| Formula | Symmetry | Case | Theory | Remark | Result |
|---|---|---|---|---|---|
| WTi3C4 | R-3m | (11-20) surface, 4.6 Å film | PBEsol | - | mean nearest-neighbour distance 2.083 angstrom; separation of the film's two opposite outermost atomic planes 3.157 angstrom; shortest interatomic contact 2.031 angstrom |
| tetragonal MgMnGe(001) | P4/nmm | slab thickness = 6.4 Å | PBEsol | - | mean nearest-neighbour distance 2.571 angstrom; separation of the film's two opposite outermost atomic planes 4.145 angstrom; shortest interatomic contact 2.481 angstrom |
| hexagonal IrPtAu$_{2}$(11-20) | P-6m2 | slab thickness = 5.5 Å | LDA | - | mean nearest-neighbour distance 2.552 angstrom; separation of the film's two opposite outermost atomic planes 4.106 angstrom; shortest interatomic contact 2.407 angstrom |
| zinc-blende InP | F-43m | (110) surface, 16.8 Å film | PBE | - | mean nearest-neighbour distance 2.563 angstrom; separation of the film's two opposite outermost atomic planes 15.21 angstrom; shortest interatomic contact 2.539 angstrom |
| monoclinic TiSbSe$_{2}$Te$_{2}$ | Pm | two-dimensional crystal, number of layers: 2 | PBE+D3(BJ) | - | mean nearest-neighbour distance 2.661 angstrom; separation of the outermost nuclei along the surface normal 9.583 angstrom; average spacing between adjacent layers 6.146 angstrom |
| CoPdGe2 | P21 | (100) surface, 14.3 Å film | PBEsol | - | mean nearest-neighbour distance 2.377 angstrom; separation of the film's two opposite outermost atomic planes 13.44 angstrom; shortest interatomic contact 2.270 angstrom |
| trigonal Ru$_{3}$Co$_{2}$NiAl$_{6}$(10-10) | P-3m1 | slab thickness = 10.7 Å | PBEsol | - | mean nearest-neighbour distance 2.467 angstrom; separation of the film's two opposite outermost atomic planes 9.511 angstrom; shortest interatomic contact 2.362 angstrom |
| chalcopyrite copper gallium sulfide(110) | - | slab thickness = 7.5 Å | r2SCAN | - | mean nearest-neighbour distance 2.231 angstrom; separation of the film's two opposite outermost atomic planes 6.296 angstrom |
| cubic NbRu$_{2}$Al(110) | Fm-3m | slab thickness = 4.3 Å | r2SCAN | - | mean nearest-neighbour distance 2.527 angstrom; separation of the film's two opposite outermost atomic planes 2.245 angstrom; shortest interatomic contact 2.492 angstrom |
| Ta2PdSe6 | C2/m | sheet, 1 layer | PBE+D3(BJ) | - | mean nearest-neighbour distance 2.534 angstrom; separation of the outermost nuclei along the surface normal 3.942 angstrom; lattice parameter along the a axis 3.355 angstrom; unit-cell parameter b 18.82 angstrom |
| trigonal TiSSe | P3m1 | two-dimensional crystal, number of layers: 2 | PBE+D3(BJ) | - | mean nearest-neighbour distance 2.452 angstrom; separation of the outermost nuclei along the surface normal 8.733 angstrom; average spacing between adjacent layers 5.638 angstrom |
| hexagonal Ti$_{2}$OS$_{2}$(11-20) | P-6m2 | slab thickness = 5.0 Å | PBEsol | - | mean nearest-neighbour distance 2.136 angstrom; separation of the film's two opposite outermost atomic planes 3.688 angstrom; shortest interatomic contact 1.804 angstrom |
| rhombohedral MoSeTe | R3m | two-dimensional crystal, number of layers: 2 | PBE+D3(BJ) | - | mean nearest-neighbour distance 2.599 angstrom; separation of the outermost nuclei along the surface normal 10.13 angstrom; average spacing between adjacent layers 6.637 angstrom |
| monoclinic CoPdSi$_{2}$(010) | P2$_{1}$/m | slab thickness = 6.6 Å | PBE | - | mean nearest-neighbour distance 2.257 angstrom; separation of the film's two opposite outermost atomic planes 4.811 angstrom; shortest interatomic contact 2.182 angstrom |
| tetragonal Ag$_{2}$Cu$_{2}$Al(110) | I4mm | slab thickness = 6.3 Å | PBEsol | - | mean nearest-neighbour distance 2.530 angstrom; separation of the film's two opposite outermost atomic planes 4.486 angstrom; shortest interatomic contact 2.420 angstrom |
| ZnO | - | (100) film, about 11 Å thick, with Mg for the outermost Zn | PBEsol | - | mean nearest-neighbour distance 1.903 angstrom; separation of the outermost nuclei along the surface normal 8.810 angstrom; nearest-neighbour separation between a substitutional atom and the host film 1.872 angstrom |
| orthorhombic TaNb$_{2}$CN$_{2}$(010) | Imm2 | slab thickness = 6.6 Å | PBE | - | mean nearest-neighbour distance 2.143 angstrom; separation of the film's two opposite outermost atomic planes 4.740 angstrom; shortest interatomic contact 2.033 angstrom |
| monoclinic Hf$_{2}$VSe$_{6}$ | C2/m | two-dimensional crystal, 1-layer | PBE+D3(BJ) | - | mean nearest-neighbour distance 2.590 angstrom; separation of the outermost nuclei along the surface normal 3.248 angstrom; lattice parameter along the a axis 3.599 angstrom; unit-cell parameter b 18.70 angstrom |
| tetragonal lanthanum oxyiodide | P4/nmm | two-dimensional crystal, 1-layer | PBE+D3(BJ) | - | mean nearest-neighbour distance 2.755 angstrom; separation of the outermost nuclei along the surface normal 6.208 angstrom; lattice parameter along the a axis 4.131 angstrom |
| KCdSb | P4/nmm | (100) surface, 11.9 Å film | PBEsol | - | mean nearest-neighbour distance 3.078 angstrom; separation of the film's two opposite outermost atomic planes 9.813 angstrom; shortest interatomic contact 2.784 angstrom |
| Mo3InTe3 | P63/m | (0001) surface, 11.5 Å film | PBE | - | mean nearest-neighbour distance 2.810 angstrom; separation of the film's two opposite outermost atomic planes 9.434 angstrom; shortest interatomic contact 2.470 angstrom |
| Na2Pt | P63/mmc | (10-10) surface, 16.9 Å film | PBEsol | - | mean nearest-neighbour distance 2.774 angstrom; separation of the film's two opposite outermost atomic planes 19.92 angstrom; shortest interatomic contact 2.689 angstrom |
| SrCu2O3 | Pmmn | (100) surface, 8.0 Å film | PBE | - | mean nearest-neighbour distance 1.990 angstrom; separation of the film's two opposite outermost atomic planes 6.226 angstrom; shortest interatomic contact 1.869 angstrom |
| rhombohedral In$_{4}$AlN$_{2}$Sb$_{3}$(11-20) | R3m | slab thickness = 6.2 Å | PBE | - | mean nearest-neighbour distance 2.393 angstrom; separation of the film's two opposite outermost atomic planes 5.252 angstrom; shortest interatomic contact 2.108 angstrom |
| tetragonal ordered PtGe$_{0.5}$Si$_{0.5}$(110) | P4mm | slab thickness = 9.8 Å | PBEsol | - | mean nearest-neighbour distance 2.461 angstrom; separation of the film's two opposite outermost atomic planes 7.590 angstrom; shortest interatomic contact 2.414 angstrom |
| monoclinic ordered Hf$_{0.5}$Ti$_{0.5}$S$_{2}$(010) | Pc | slab thickness = 18.6 Å | PBE | - | mean nearest-neighbour distance 2.413 angstrom; separation of the film's two opposite outermost atomic planes 18.30 angstrom; shortest interatomic contact 2.304 angstrom |
| orthorhombic CrFe$_{2}$(001) | Fmmm | slab thickness = 5.9 Å | PBEsol | not the ground state | mean nearest-neighbour distance 2.384 angstrom; separation of the film's two opposite outermost atomic planes 3.834 angstrom; shortest interatomic contact 2.384 angstrom |
| hexagonal CoPd(11-20) | P-6m2 | slab thickness = 5.3 Å | PBEsol | - | mean nearest-neighbour distance 2.397 angstrom; separation of the film's two opposite outermost atomic planes 4.120 angstrom; shortest interatomic contact 2.291 angstrom |
| tantalum pentoxide | - | (010)-oriented slab, ≈13 Å thick, O → S substitution at the outermost O sites | PBE | - | mean nearest-neighbour distance 2.035 angstrom; separation of the outermost nuclei along the surface normal 13.05 angstrom; nearest-neighbour separation between a substitutional atom and the host film 2.243 angstrom |
| B2 iron rhodium(110) | Pm-3m | slab thickness = 8.4 Å | PBEsol | - | mean nearest-neighbour distance 2.527 angstrom; separation of the film's two opposite outermost atomic planes 6.383 angstrom; shortest interatomic contact 2.485 angstrom |
| hcp Ni | P63/mmc | (0001) surface, 16.1 Å film | PBEsol | - | mean nearest-neighbour distance 2.438 angstrom; separation of the film's two opposite outermost atomic planes 14.03 angstrom; shortest interatomic contact 2.432 angstrom |
| trigonal ordered Ga$_{0.5}$Al$_{0.5}$P(11-20) | P3m1 | slab thickness = 7.8 Å | PBE | - | mean nearest-neighbour distance 2.340 angstrom; separation of the film's two opposite outermost atomic planes 6.191 angstrom; shortest interatomic contact 2.314 angstrom |